| compound | symmetry | system | theory | result |
|---|---|---|---|---|
| rhombohedral ordered PbTe0.75Se0.25 | R3m | - | DFT-r2SCAN | elastic constant C33 46.67 GPa; elastic constant C44 30.74 GPa; Poisson's ratio (Hill average) 0.256; longitudinal speed of sound in a polycrystal 2.844 km/s; transverse speed of sound in a polycrystal 1.628 km/s; elastic Debye temperature 165.8 K |
| tetragonal O6 Sn1 Sr2 Ti1 | I4/m | - | DFT-r2SCAN | computed band gap 3.6 eV |
| tetragonal Al1 Ru2 Ta1 | P4/mmm | +0.75% shear deformation between [100] and [001] | DFT-PBEsol | density of states within about 0.2 eV of the Fermi level 0.227 states/eV per atom; mean Fermi velocity 4.921 10⁵ m/s; energy relative to the unstrained cell 0.303 meV/atom; shear stress 0.885 GPa |
| CrTiCAs | R3m | - | PW91 | density of states within about 0.4 eV of the Fermi level 0.807 states/eV per atom |